Computed values

Cd4S4SeZn [P1] (under uniaxial strain of -1.5% in the [010] direction, other dimensions fixed) was studied in Stillinger-Weber (force field), where its energy relative to the unstrained cell equals 2.011 meV/atom and its uniaxial stress, positive in tension equals -1.779 GPa.

BIn3P2Sb2 [Pm] was studied in DFT (PBEsol), where its density of states within about 0.2 eV of the Fermi level equals 0.401 states/eV per atom.